Q: What does r²SCAN give for Ru2Ga3 (space group I4/mmm, No. 139)?
A: The V/N is 13.8 Å3/atom.

Task: estimate the HSE06 result for Hf2Sn (space group I4/mmm, No. 139).
Answer: lowest optical-branch frequency at the BZ center (negative for an imaginary mode) 143.8 cm-1

Q: What does r²SCAN give for RbMgSbI6 (space group P312) (at 6 GPa) (remark: without LO-TO splitting)?
A: The ω_max(Γ) is 262 cm-1.

Q: What does HSE06 give for iron(III) tantalate (FeTaO4) (space group I-4m2, No. 119)?
A: The theoretical band gap is 3.55 eV.

Task: estimate the r2SCAN+D3(BJ) result for KMg4As3 (space group R-3m).
Answer: V/N 24.5 Å3/atom

Task: estimate the HSE06 result for Mg3VO4 (space group P2/c, No. 13) (-3.6% equibiaxial strain in (100)).
Answer: magnetic moment 0.00 μB per atom

Task: estimate the PBEsol result for InGaSTe (space group Pm, No. 6) (biaxially strained by +2% in the (001) plane, cell otherwise fixed) (remark: doubtful).
Answer: relative permittivity ε_r (electronic contribution, averaged over directions) 13.42 and mean long-wavelength refractive index 3.663

Task: estimate the optB86b-vdW result for HfTa2Nb3N6 (space group P-6m2).
Answer: density of states within about 0.4 eV of the Fermi energy 0.233 states/eV per atom

Task: estimate the PBEsol result for Pd2CuZn6 (space group P-62m, No. 189).
Answer: theoretical band gap 0.00 eV

Task: estimate the PBEsol result for CsGeSb (space group P3m1, No. 156) (remark: doubtful).
Answer: low-frequency dielectric constant 24.3

Task: estimate the MACE-MPA-0 (machine-learned potential) result for BaCa3Te4 (space group Pm-3m, No. 221).
Answer: V/N 36.3 Å3/atom

Task: estimate the PBEsol result for Pb4S3Se (space group C2/m).
Answer: average distance d_avg from Pb to the 6 nearest atoms 2.977 Å

Task: estimate the SCAN result for Mg2Pt6C (space group Fm-3m, No. 225).
Answer: ΔH_f -0.52 eV per atom

Task: estimate the r²SCAN result for LiBeP (space group F-43m, No. 216).
Answer: electron band mass 0.30 mₑ

Task: estimate the r2SCAN+SOC result for VPd6In (space group P4/mmm, No. 123).
Answer: theoretical band gap 0.00 eV

Task: estimate the SG4 result for Ba2BN2I (space group R-3m, No. 166).
Answer: V/N 26.2 Å3/atom

Q: What does GFN1-xTB (tight binding) give for InGaPAs (space group P3m1, No. 156) (+0.8% equibiaxial strain in (10-10))?
A: The elastic strain energy is 1.167 meV atom⁻¹ and the average in-plane normal stress (+ tensile, − compressive) is 0.954 GPa.

Q: What does HSE03 give for Nb2Ni3Co (space group R-3m)?
A: The V/N is 12.6 Å3/atom.

Q: What does HSE06 give for Y3Co2Ga (space group P4/mmm)?
A: The theoretical band gap is 0.00 eV.

Task: estimate the r²SCAN result for Sr2Ca2Mg2P2BiSb (space group Cm, No. 8).
Answer: ΔH_f -1.14 eV per atom

Task: estimate the PBEsol result for HgSbOSe (space group C2, No. 5).
Answer: bulk modulus B_0 28 GPa

Q: What does PBEsol give for Sc3Zn2Al (space group P-3m1, No. 164)?
A: The V/N is 18.3 Å3/atom.

Q: What does EAM (force field) give for Mg2CoAl3 (space group P6_3/mmc, No. 194)?
A: The V/N is 17.4 Å3/atom.

Task: estimate the PBEsol result for Na3SbTe3 (space group R3m).
Answer: crystallographic density D_x 4.214 g cm⁻³, average distance from each atom to its closest neighbor 2.949 Å, lattice constant a 11.24 Å, lattice constant c 6.197 Å and ⟨d_NN⟩ (Na site, 7-fold coordination) 3.417 Å